Calculated properties

According to r2SCAN+U, MnCu5F12 (C2/m, monoclinic) has a volumetric mass density of 4.78 g/cm3.
At the DFT-r2SCAN level, LaTaON2 (lanthanum tantalum oxynitride) (Fmmm, orthorhombic) shows a volumetric mass density of 9.20 g/cm3.
In experiments on In2O3 (bixbyite, Ia-3), the density is 7.12 g/cm³ (theoretical density from X-ray cell). According to DFT-r2SCAN, In2O3 (C2/m) (remark: elastically unstable) has a volumetric mass density of 6.99 g/cm3.
According to r2SCAN+rVV10, Ba3Ag2P4 (C2/m) has a volumetric mass density of 5.56 g/cm3.
When UBi2 (P4/nmm) is measured, the density is 12.38 g/cm³ (tetragonal). According to r2SCAN+rVV10, UBi2 (uranium dibismuthide) (P4/nmm, tetragonal) has a volumetric mass density of 12 g/cm3.
At the DFT-r2SCAN level, PdInTeO6 (P42nm) shows a volumetric mass density of 6.87 g/cm3.
According to r2SCAN+rVV10, InSb3S6 (Cmc21) has a volumetric mass density of 4.28 g/cm3.
At the DFT-r2SCAN level, double perovskite barium ytterbium niobate shows a volumetric mass density of 7.13 g/cm3.
According to DFT-r2SCAN, RbLiB2H8 (Cmc2_1, orthorhombic) has a volumetric mass density of 1.62 g/cm3.
According to DFT-r2SCAN, Mo2BiAgO8 (I-4m2, tetragonal) has a volumetric mass density of 5.74 g/cm3.
According to DFT-r2SCAN, In2YBa3O6 (P-3m1, trigonal) has a volumetric mass density of 5.92 g/cm3.
At the DFT-r2SCAN level, TaZrSr2O6 (C2/m, monoclinic) shows a volumetric mass density of 6.68 g/cm3.
According to DFT-r2SCAN, HfZnN2 (R-3m, rhombohedral) (remark: elastically unstable) has a volumetric mass density of 8.19 g/cm3.
According to DFT-r2SCAN, VFe2Zn (Fm-3m) has a volumetric mass density of 7.47 g/cm3.
According to r2SCAN+U, OsCrSr2O6 (R-3, rhombohedral) has a volumetric mass density of 7.16 g/cm3.
At the r2SCAN+U+rVV10 level, K2MoO3(C2O4)·H2O (P21/c) shows a volumetric mass density of 2.72 g/cm3.